Simulation summary

Calculations on the (110) surface of Y7ScO12 in C2/c (ending in Y over Y2O3, from the bulk band edges) with r2SCAN meta-GGA yield a valence band maximum below the vacuum level of 4.90 eV.
Calculations on a random solid solution of Ti0.75Zn0.25NiSb in F-43m with r2SCAN meta-GGA yield an avg. NN spacing (Ti–Ni) of 2.55 Å and an avg. NN spacing (Zn–Ni) of 2.58 Å.
With HSE06 hybrid DFT, we obtain for a defect pair of an Al atom occupying a Zr lattice site and a Ca atom occupying a Zr lattice site (AlZr–CaZr) in monoclinic zirconia in P21/c (remark: the host may rearrange around Al_Zr–Ca_Zr(-1)) a total spin moment for q = -1 of 0 μB.
Calculations on O on F's site in CdSnF6 in R-3 with r2SCAN with HSE06 band edges yield a luminescence band width at 300 K for capture of a hole by the defect with charge -1 of 0.72 eV.
Calculations on the (100) surface of KNaNdNbO5 in P4/nmm (ending in 2 O over KNaNdNbO, from the bulk band edges) with HSE06 hybrid DFT (remark: 4f levels left out) yield a valence band maximum below the vacuum level of 5.04 eV.
Calculations on a Zr atom occupying a La lattice site (ZrLa) in TlLaGeSe4 in Pbca (in the growth that favours it most) with r2SCAN+rVV10 with HSE06 band edges yield an E_form (E_F at midgap) of 0.89 eV.
Calculations on a random solid solution of Cu0.125Ag0.875AlTe2 in I-42d with HSE06 hybrid DFT yield a calculated bandgap of 2.11 eV.
Calculations on a C45H27EuO6(001) slab in P1 (terminated by H (out of HC), with half a plane of H, C (out of HC), C, H and H beneath) with r2SCAN+rVV10 yield a work function Φ of 4.22 eV.
With r2SCAN with HSE06 band edges, we obtain for interstitial H in Ba4B2ON4 in Cmce (in the growth that favours it most) an E_form (E_F at midgap) of 0.90 eV.
Calculations on a La6Ni6P17(110) slab in I-43m (La2P5-terminated, with 2 P beneath) with r2SCAN meta-GGA yield a work function Φ of 4.06 eV.
With r2SCAN on a learned potential's paths, we obtain for Cu migration by the vacancy mechanism in monoclinic Cu2SiS3 in Cc (charge: 1, path: the easiest that leads in all three directions) an E_m (3D) of 0.76 eV.
Calculations on a Ba2HoInSe5(100) slab in Cmc21 (terminated by half a plane of Ba2HoInSe5, with Ba2HoInSe5 beneath) with r2SCAN+rVV10 yield a displacement of surface barium atoms away from the middle of the slab of -0.12 Å, a displacement of surface holmium atoms away from the middle of the slab of -0.56 Å and a displacement of surface indium atoms away from the middle of the slab of -0.28 Å.